{"formula": "NiPd14In", "sg": "Amm2", "xc": "r²SCAN", "shortest Ni–Pd distance [Å]": 2.71, "distance between nearest palladium atoms [Å]": 2.73, "shortest Pd–In distance [Å]": 2.74}
{"formula": "Ag2Al", "sg": "Cm", "xc": "r²SCAN", "shortest Ag–Al distance [Å]": 2.72}
{"formula": "Pr2Ni2Cd", "sg": "P4/mbm", "xc": "r²SCAN", "distance between nearest nickel atoms [Å]": 2.42, "shortest Pr–Ni distance [Å]": 2.93, "shortest Ni–Cd distance [Å]": 3.03}
{"formula": "Ba2PbPuO6", "sg": "Fm-3m", "xc": "r2SCAN+U", "shortest Pb–O distance [Å]": 2.16, "shortest Pu–O distance [Å]": 2.19, "shortest Ba–O distance [Å]": 3.08}
{"formula": "Ba3Zn2(BO3)3F", "sg": "Pnma", "xc": "r²SCAN", "shortest B–O distance [Å]": 1.37, "shortest Zn–O distance [Å]": 1.90, "shortest Ba–F distance [Å]": 2.58, "shortest Ba–O distance [Å]": 2.73}
{"formula": "La2Ir4AlGe3", "sg": "P-4m2", "xc": "r²SCAN", "shortest Ir–Ge distance [Å]": 2.49, "shortest Ir–Al distance [Å]": 2.52, "shortest La–Ir distance [Å]": 3.23}
{"formula": "TbNiIn2", "sg": "Cmcm", "xc": "r²SCAN", "shortest Ni–In distance [Å]": 2.65, "shortest Tb–Ni distance [Å]": 2.93}
{"formula": "TlCdFeCl5", "sg": "C2/c", "xc": "r2SCAN+U+rVV10", "shortest Fe–Cl distance [Å]": 2.32, "shortest Cd–Cl distance [Å]": 2.51, "shortest Tl–Cl distance [Å]": 3.10}
{"formula": "KMgInBr6", "sg": "P-31c", "xc": "r2SCAN+rVV10", "shortest Mg–Br distance [Å]": 2.67, "shortest In–Br distance [Å]": 2.69, "shortest K–Br distance [Å]": 3.22}
{"formula": "Ti3CoAl3Ge2", "sg": "P-62m", "xc": "r²SCAN", "shortest Co–Al distance [Å]": 2.42, "shortest Al–Ge distance [Å]": 2.53, "shortest Ti–Co distance [Å]": 2.55}
{"formula": "ZnInF5", "sg": "C2/c", "xc": "r²SCAN", "shortest Zn–F distance [Å]": 1.98, "shortest In–F distance [Å]": 2.02}
{"formula": "ordered Zr0.5Ti0.5IrSb", "sg": "Pm", "xc": "r²SCAN", "shortest Ti–Ir distance [Å]": 2.63, "shortest Ir–Sb distance [Å]": 2.64, "shortest Zr–Ir distance [Å]": 2.70}